DFT results

Q: What does GGA-PBEsol give for the point defect W_In in orthorhombic indium monosulfide (on 1 of 16 sublattice sites)?
A: The lattice constant a is 3.933 Å, the lattice constant b is 11.33 Å, the lattice constant c is 3.928 Å, the mean distance from the doped site to its 4 nearest neighbours is 2.413 Å and the change in volume per atom is -5.116 %.

Q: What does r²SCAN give for the point defect O_N (site 5 of 6) in HfZr4NbN6 (P3m1, no. 156) (on 1 of 18 sublattice sites)?
A: The lattice constant a is 3.221 Å, the lattice constant c is 15.72 Å, the mean distance from the doped site to its 6 nearest neighbours is 2.362 Å and the change in volume per atom is 0.232 %.

Task: estimate the GGA-PBEsol result for the point defect Ga_Hg (next to 2 Se and 2 Te) in CdHg2SeTe2 (C2, no. 5) (on 1 of 10 sublattice sites).
Answer: lattice constant a 6.388 Å, lattice constant b 18.94 Å, lattice constant c 4.476 Å, mean distance from the doped site to its 4 nearest neighbours 2.586 Å and change in volume per atom -0.697 %

Task: estimate the r²SCAN result for the point defect Pt_Pd (site 4 of 4) in Y2ZrPd9 (P4/mmm, no. 123) (on 1 of 18 sublattice sites).
Answer: lattice constant a 4.062 Å, lattice constant c 12.19 Å, mean distance from the doped site to its 12 nearest neighbours 2.865 Å and change in volume per atom 0.088 %

Q: What does r²SCAN give for Y3RuO7 (C2221, no. 20) (remark: not the ground state)?
A: The lattice constant a is 7.411 Å, the lattice constant b is 10.41 Å and the lattice constant c is 7.364 Å.

Task: estimate the r²SCAN result for Hf substituting for Sc in Sc2TiRh5B2 (P4/mbm) (1 in 8).
Answer: lattice constant a 9.255 Å, lattice constant c 3.132 Å, mean distance from the doped site to its 17 nearest neighbours 2.940 Å and change in volume per atom 0.209 %

Task: estimate the r²SCAN result for Re substituting for Mo in TiMoSi (Pnma) (1 in 8).
Answer: lattice constant a 6.733 Å, lattice constant b 3.339 Å, lattice constant c 8.032 Å, mean distance from the doped site to its 10 nearest neighbours 2.704 Å and change in volume per atom -0.541 %

Task: estimate the r²SCAN result for the point defect Cl_O (next to 1 Hf and 2 Sn) in Hf2SnGeO8 (Pmmm, no. 47) (on 1 of 24 sublattice sites).
Answer: lattice constant a 3.205 Å, lattice constant b 6.597 Å, lattice constant c 6.941 Å, mean distance from the doped site to its 3 nearest neighbours 2.412 Å and change in volume per atom 4.577 %

Task: estimate the r²SCAN result for the point defect Ag_Zn in ZnCdTe2 (R3m, no. 160) (on 1 of 7 sublattice sites).
Answer: lattice constant a 4.475 Å, lattice constant c 22.10 Å, mean distance from the doped site to its 4 nearest neighbours 2.786 Å and change in volume per atom 0.357 %

Task: estimate the r²SCAN result for the point defect Re_Ga in chalcopyrite silver gallium selenide (I-42d, no. 122) (on 1 of 8 sublattice sites).
Answer: lattice constant a 5.994 Å, lattice constant c 11.08 Å, mean distance from the doped site to its 4 nearest neighbours 2.388 Å and change in volume per atom 0.036 %

Task: estimate the r²SCAN result for the point defect Al_Ge in LaPtGeSi (P21/m, no. 11) (on 1 of 8 sublattice sites).
Answer: lattice constant a 4.362 Å, lattice constant b 4.333 Å, lattice constant c 8.910 Å, mean distance from the doped site to its 3 nearest neighbours 2.504 Å and change in volume per atom 0.244 %

Task: estimate the r²SCAN result for the point defect Bi_Po in YPo (Fm-3m, no. 225) (Bi doping level: 25%).
Answer: lattice constant a 6.332 Å, mean distance from the doped site to its 6 nearest neighbours 3.166 Å and change in volume per atom -0.205 %